Calculations on La₂HfZrN₂O₄ (space group C2) with PBEsol yield a compression modulus of 180 GPa. Calculations on CdPb₃Te₄ (space group Pmm2) with PBEsol yield a compression modulus of 39 GPa. With r²SCAN, we obtain for Au₂CdSiTe₄ (space group I4̄2m) a compression modulus of 52 GPa. Calculations on AsSe₅F (space group P1) with rVV10 yield a compression modulus of 18 GPa. With vdW-DF2, we obtain for HfRuIrAl (space group F4̄3m) a compression modulus of 185 GPa. Calculations on ZnTiN₂ (space group I4̄2d) with PBEsol yield a compression modulus of 171 GPa. With SevenNet-l3i5 (machine-learned potential), we obtain for MgSnAsSb (space group R3m) a compression modulus of 36 GPa. Calculations on Rb2CdFCl3 (space group Immm) with HSE06 yield a compression modulus of 25 GPa. Calculations on Zr₈Sn₃Ge (space group P422) with PET-OMat-S (machine-learned potential) yield a compression modulus of 107 GPa. Calculations on LuAlBr2Cl4 (space group P1) with rVV10 yield a compression modulus of 18 GPa. Calculations on PbB₂ZrS₆ (space group R3̄) with PBEsol yield a compression modulus of 57 GPa. With HSE06, we obtain for WPd₂In (space group P4/mmm) a compression modulus of 188 GPa. With SevenNet-0 (machine-learned potential), we obtain for Ba₂AlSi (space group Amm2) a compression modulus of 22 GPa. With PBEsol, we obtain for SrV₂O₆ (space group C2/m) a compression modulus of 27 GPa. Calculations on SrN₃I (space group P2₁/m) with PET-MAD-S 1.6+D3(BJ) (machine-learned potential) yield a compression modulus of 35 GPa. Calculations on Zr₄GaN₃ (space group Pm3̄m) with MACE-MPA-0 (machine-learned potential) yield a compression modulus of 178 GPa.